{"formula": "Ni diffusion along the Σ5 (310)[001] symmetric tilt grain boundary in fcc Al", "xc": "PBEsol", "remark": "the same calculation in r2SCAN missed its lab check", "segregation energy from its most stable site in bulk Al (negative if bound) [eV]": -0.95}